Calculated properties

Ca3CTe (Pm-3m, #221) by RPBE (remark: without LO-TO splitting) → highest Γ-point phonon frequency 317 cm^-1
BiMgSbSe4 (C2/m, #12) by MACE-MPA-0+D3(BJ) (machine-learned potential) → bulk elastic modulus 35 GPa
ordered GaSe0.5S0.5, two-dimensional crystal by HSE06@PBE → computed lowest direct bandgap 3.540 eV
V3GeS4O (P-6m2) by SCAN → average DOS within approximately ±0.2 eV of the Fermi level 0.252 states/eV per atom, spin polarisation near the Fermi level 71.22 %, maximum local spin moment 2.538 μ_B
Al2LuLaO6 (P4/mmm, #123) by PBEsol → computed VBM–CBM gap 3.15 eV
PtPdEuAs2 (P4/nmm, #129) by WC → maximum local spin moment 6.666 μ_B
Al5GaP6 (P31m), on the lattice of Al5GaAs6 by PET-MAD-S 1.6 (machine-learned potential) → elastic stiffness c44 37.99 GPa, Poisson's ratio (Voigt–Reuss–Hill average) 0.171, longitudinal wave speed cL in a polycrystal 6.894 km s⁻¹, vt (polycrystal) 4.344 km s⁻¹, elastic Debye temperature θD 501.0 K
SnSi3C4 (P-43m), +0.8% uniaxial strain along [111] by PBEsol → atomic volume 11.8 A^3/atom
Cd3PAs (Cmme) by PBE → average DOS within approximately ±0.2 eV of the Fermi level 0.201 states/eV per atom
zinc-blende AlAs (F-43m, #216), -3% biaxial strain in the (001) plane by PBE → static dielectric constant 11.4; vs measured: unstrained AlAs (zincblende, F-43m): static permittivity 10.06
NaNO2 (Imm2), +1.6% uniaxial strain along [001] by MACE-MPA-0+D3(BJ) (machine-learned potential) → lowest optical phonon frequency at Γ (imaginary shown as negative) 135.0 cm^-1
ZrPbSr2O6 (Fm-3m, #225) by SevenNet-0+D3(BJ) (machine-learned potential) (remark: without LO-TO splitting) → highest Γ-point phonon frequency 809 cm^-1
BiSb3Te6, two-dimensional crystal, +2% biaxial strain in its plane by PBE → ionization energy 5.22 eV
SbSi2TaO8 (I-4m2, #119) by PBE → hole effective mass (harmonic mean over directions) 0.540 m₀
Zn2CdSeTe2 (Cm, #8), +2.4% biaxial strain in the (010) plane by PBE0@PBE → computed VBM–CBM gap 1.87 eV
NaLiI6O16 (P-4), +1.6% biaxial strain in the (100) plane, other dimensions held by PBE (remark: doubtful) → conduction-band effective mass 1.28 m₀